Computed values

K3AsO4 [I-42m] was studied in HSE06, where its calculated minimum direct band gap equals 5.31 eV.
Within r²SCAN+D4, C6ON4 [P21/c] is found to have a calculated minimum direct band gap of 4.82 eV.
Within HSE06, Li4SrAs2 [R-3m] is found to have a calculated minimum direct band gap of 2.15 eV.
Within r²SCAN+U, V5O9 [P1] is found to have a calculated minimum direct band gap of 0.46 eV. When V5O9 (P-1) is measured, the band gap is 0.2 eV.